[WC] Zn₂MgS₃ (space group Imm2, no. 44), (010) face, t_film = 5.8 Å (remark: doubtful: the result may owe much to the strain of another method's geometry): EA = 3.76 eV
[DFT-PBEsol] RhZnCuO₄ (space group Imma, no. 74), neutral Cu vacancy defect (Vac_Cu), 28-atom supercell, referenced to the pure elements: formation energy = 1.63 eV
[DFT-r2SCAN] SrPdSb (space group I41md), neutral Sb vacancy, 30-atom cell, from the pure elements: formation energy = 2.91 eV
[DFT (LDA)] InAl₃Ba₆O₁₂ (space group Amm2, no. 38) (remark: doubtful: it includes the strain energy of another functional's geometry): mixing energy relative to Ba₃In₂O₆ and Ba₃Al₂O₆ in the I4/mmm structure = 3.910 meV atom⁻¹
[MACE-MPA-0 (machine-learned potential)] CuNi₂Te₄S₂ (space group Cm, no. 8) (remark: doubtful: it includes the strain energy of another functional's geometry): mixing energy relative to Ni₂CuTe₆ and Ni₂CuS₆ in the C2/m structure = 21.62 meV atom⁻¹
[DFT-PBEsol] AlNiSc₂, (110) slab, ≈9 Å thick, Al → In substitution at the outermost Al sites: work function = 3.86 eV
[DFT (LDA)] Ga3AlSe4 (space group P3m1): theoretical max. energy gap near E_F = 0.994 eV, theoretical energy gap between occupied and unoccupied states = 0.994 eV
[HSE12] CdV₂Br₆ (space group C2/m, no. 12) (remark: not the ground state; doubtful): hole conductivity effective mass (directional harmonic mean) = 4.277 mₑ